Simulation summary

Within r²SCAN, TaIr5 in #12 (remark: without LO-TO splitting) is found to have a highest zone-center phonon frequency of 175 cm⁻¹.

Within r²SCAN, SnSi6C in #156 (at a pressure of 10 GPa) (remark: without LO-TO splitting) is found to have a highest zone-center phonon frequency of 636 cm⁻¹.

Ga5AlP4Sb2 in #25 (biaxial ε∥ = -0.75%, (001) plane) was studied in r²SCAN (remark: without LO-TO splitting), where its highest zone-center phonon frequency equals 418 cm⁻¹.

Within r2SCAN+D3(BJ), SnPt2S4Se2 in #156 (uniaxial strain ∥ [1-100]: +1.5%) (remark: without LO-TO splitting) is found to have a highest zone-center phonon frequency of 341 cm⁻¹.